Simulation summary

compound & space group & functional & CIE 1976 lightness & redness (a*) & yellowness (b*) & metric chroma C*$_{ab}$ \\
\hline
Ca$_3$Sn & P6$_3$/mmc, No. 194 & DFT (r2SCAN) & 79 & -9 & 6 & 10 \\
ordered Mg$_{2.5}$Zn$_{0.5}$Au & Pbam, No. 55 & DFT (r2SCAN) & 92 & 1 & 1 & 1 \\
SnIrSe$_3$ & P2$_1$/m, No. 11 & r²SCAN+rVV10 & 70 & 4 & -3 & 5 \\
ordered CaPtAs$_{0.5}$P$_{0.5}$ & Pmc2$_1$, No. 26 & DFT (r2SCAN) & 73 & 2 & -1 & 2 \\
ScNi$_2$B$_2$C & I4/mmm, No. 139 & DFT (r2SCAN) & 76 & 3 & 4 & 4 \\
Ca$_2$CuAu & P2$_1$/m, No. 11 & DFT (r2SCAN) & 80 & -4 & 3 & 5 \\
ordered SrAu$_3$In$_{0.5}$Ga$_{0.5}$ & C2/m, No. 12 & DFT (r2SCAN) & 84 & 3 & -3 & 4 \\
IrTeSe$_4$ & C2/m, No. 12 & r²SCAN+rVV10 & 78 & 0.00 & 2 & 2 \\
YbRuIrGe$_2$ & I$\bar{4}$m2, No. 119 & DFT (r2SCAN) & 73 & 0.00 & 6 & 6 \\
BaCu$_6$Sn$_2$ & P4/mmm, No. 123 & DFT (r2SCAN) & 84 & -3 & 8 & 9 \\
La2RuZnC & P4/mmm & DFT (r2SCAN) & 80 & -1 & 7 & 7 \\
Sc2CoNiGa10 & P4/mmm & DFT (r2SCAN) & 80 & 2 & -3 & 4 \\
Sr$_2$Mg$_6$In$_3$ & P$\bar{6}$2m, No. 189 & DFT (r2SCAN) & 80 & 2 & -4 & 4 \\
MnCo$_5$Ga$_4$ & P4/mmm, No. 123 & DFT (r2SCAN) & 73 & 2 & 2 & 3 \\
MnCo$_2$ZnC & P4/mmm, No. 123 & DFT (r2SCAN) & 75 & 0.00 & 0.00 & 1 \\
Ni2AgGa & P4/mmm & DFT (r2SCAN) & 80 & 1 & 9 & 9 \\
LaPdCuAl5 & Imm2 & DFT (r2SCAN) & 83 & -2 & 1 & 3 \\
CrPtB & Cmcm, No. 63 & DFT (r2SCAN) & 82 & 2 & 6 & 6 \\
YScNi$_2$ & Amm2, No. 38 & DFT (r2SCAN) & 79 & 1 & 2 & 3 \\
BaCa2LaAu & P4/mmm & DFT (r2SCAN) & 81 & -1 & 2 & 3 \\
Zr$_4$PdPt & Cmmm, No. 65 & DFT (r2SCAN) & 82 & 1 & 2 & 2 \\
Mg$_2$HfRh$_5$B$_2$ & P4/mbm, No. 127 & DFT (r2SCAN) & 75 & 1 & 3 & 3 \\
EuOs$_2$P$_2$ & I4/mmm, No. 139 & DFT (r2SCAN) & 68 & 1 & 0.00 & 1 \\
Sr$_2$N & P$\bar{3}$m1, No. 164 & r²SCAN+rVV10 & 53 & 0.00 & -10 & 10 \\